Simulation summary

1. the gas-phase ion-pair formation e⁻ + CF3CN → CF3C⁻ + N⁺ + e⁻, parent molecule: trifluoroacetonitrile: ωB97M-V//ωB97X-D3(BJ) (remark: not checked against measurements) thermochemical threshold at 0 K 21.20 eV
2. gas-phase dissociative electron attachment e⁻ + BH2(OEt) → BH(OEt)⁻ + H: r2SCAN-D4//ωB97X-D3(BJ) (remark: not checked against measurements) thermochemical threshold at 0 K 4.27 eV
3. ZnBr⁺ formation from gas-phase ZnHBr (e⁻ + ZnHBr → ZnBr⁺ + H + 2e⁻): ωB97M-V//ωB97X-D3(BJ) (remark: not checked against measurements) thermochemical threshold at 0 K 12.01 eV
4. the gas-phase dissociative ionization e⁻ + ScFCl2 → ScFCl + Cl⁺ + 2 e⁻: CCSD(T)//ωB97X-D3(BJ) (remark: not checked against measurements) thermochemical threshold at 0 K 18.23 eV
5. SiH<sub>2</sub>Br⁺ formation from gas-phase SiH<sub>3</sub>Br (e⁻ + SiH<sub>3</sub>Br → SiH<sub>2</sub>Br⁺ + H + 2e⁻): ωB97M-V//ωB97X-D3(BJ) (remark: not checked against measurements) thermochemical threshold at 0 K 11.56 eV
6. gas-phase dissociative ionization e⁻ + Si(NH2)(NMe2)2 → Si(NMe2)2⁺ + NH2 + 2 e⁻: r2SCAN-D4//ωB97X-D3(BJ) (remark: not checked against measurements) thermochemical threshold at 0 K 9.82 eV
7. the gas-phase dissociative electron attachment e⁻ + Mg(OMe)2 → Mg(OMe) + OCH3⁻: PBE0-D3(BJ)//ωB97X-D3(BJ) (remark: not checked against measurements) thermochemical threshold at 0 K 2.37 eV
8. gas-phase EI fragmentation pathway POF<sub>2</sub> + e⁻ → POF + F⁺ + 2e⁻: ωB97M-V//ωB97X-D3(BJ) (remark: not checked against measurements) thermochemical threshold at 0 K 20.52 eV
9. the gas-phase dissociative electron attachment e⁻ + GeCl2(thf) → GeCl(thf) + Cl⁻, thf: tetrahydrofuran: B2GP-PLYP-D3(BJ)//ωB97X-D3(BJ) (remark: not checked against measurements) thermochemical threshold at 0 K 0.62 eV
10. gas-phase negative ion formation via e⁻ + TiF<sub>2</sub>(NH<sub>2</sub>) → TiF(NH<sub>2</sub>)⁻ + F: CCSD(T)//ωB97X-D3(BJ) (remark: not checked against measurements; spin-contaminated) thermochemical threshold at 0 K 5.85 eV
11. gas-phase dissociative electron attachment e⁻ + Si(O)MeF → SiMeF + O⁻: CCSD(T)//ωB97X-D3(BJ) (remark: not checked against measurements) thermochemical threshold at 0 K 4.80 eV
12. gas-phase EI fragmentation pathway C<sub>2</sub>HCl<sub>3</sub> + e⁻ → CCl<sub>2</sub>CH + Cl⁺ + 2e⁻, parent molecule: trichloroethylene: ωB97M-V//ωB97X-D3(BJ) thermochemical threshold at 0 K 17.06 eV
13. gas-phase dissociative electron attachment e⁻ + BCl2(Me-amd) → BCl2 + Me-amd⁻, Me-amd: N,N'-dimethylacetamidinato: B2GP-PLYP-D3(BJ)//ωB97X-D3(BJ) (remark: not checked against measurements) thermochemical threshold at 0 K 3.63 eV
14. electron-impact production of Br⁺ from gaseous BBr with neutral B and 2 free electrons in the final state: CCSD(T)//ωB97X-D3(BJ) (remark: not checked against measurements) thermochemical threshold at 0 K 16.00 eV
15. the gas-phase ion-pair formation e⁻ + TaCl4(NMe2) → TaCl3(NMe2)⁺ + Cl⁻ + e⁻: B2GP-PLYP-D3(BJ)//ωB97X-D3(BJ) (remark: not checked against measurements) thermochemical threshold at 0 K 6.67 eV
16. gas-phase negative ion formation via e⁻ + TeOF → TeO⁻ + F: r2SCAN-D4//ωB97X-D3(BJ) (remark: not checked against measurements) thermochemical threshold at 0 K 2.09 eV
17. gas-phase DEA reaction e⁻ + Mn2(CO)10 → Mn(CO)5⁻ + Mn(CO)5: B2GP-PLYP-D3(BJ)//ωB97X-D3(BJ) (remark: not checked against measurements) thermochemical threshold at 0 K -1.61 eV
18. gas-phase negative ion formation via e⁻ + NbF<sub>5</sub>(C<sub>2</sub>H<sub>4</sub>) → NbF<sub>4</sub>(C<sub>2</sub>H<sub>4</sub>)⁻ + F: r2SCAN-D4//ωB97X-D3(BJ) (remark: not checked against measurements) thermochemical threshold at 0 K 2.81 eV
19. the gas-phase dissociative ionization e⁻ + SiEt(NMe2) → SiEt + NMe2⁺ + 2 e⁻: CCSD(T)//ωB97X-D3(BJ) (remark: not checked against measurements; a ground state's spin is unsure; the ion is taken intact, though it has a lower isomer) thermochemical threshold at 0 K 13.00 eV
20. gas-phase dissociative ionization e⁻ + BH2(NHtBu) → BH2 + NHtBu⁺ (rearranged) + 2 e⁻: r2SCAN-D4//ωB97X-D3(BJ) (remark: not checked against measurements) thermochemical threshold at 0 K 10.58 eV
21. gas-phase electron-impact dissociative ionization SiH(OH)<sub>2</sub> + e⁻ → OH⁺ + SiH(OH) + 2e⁻: PBE0-D3(BJ)//ωB97X-D3(BJ) (remark: not checked against measurements) thermochemical threshold at 0 K 16.95 eV
22. electron-impact ion-pair formation from gas-phase SiF(OH)<sub>3</sub> giving Si(OH)<sub>3</sub>⁺ and F⁻: CCSD(T)//ωB97X-D3(BJ) (remark: not checked against measurements) thermochemical threshold at 0 K 10.46 eV
23. electron-impact dissociative attachment of CH<sub>3</sub>CHF gas forming CH<sub>3</sub>CH and F⁻, parent molecule: 1-fluoroethyl radical: r2SCAN-D4//ωB97X-D3(BJ) (remark: not checked against measurements; a ground state's spin is unsure) thermochemical threshold at 0 K 1.84 eV
24. gas-phase electron-impact dissociative ionization RuF(CO)<sub>3</sub> + e⁻ → CO⁺ + RuF(CO)<sub>2</sub> + 2e⁻: CCSD(T)//ωB97X-D3(BJ) (remark: not checked against measurements) thermochemical threshold at 0 K 15.03 eV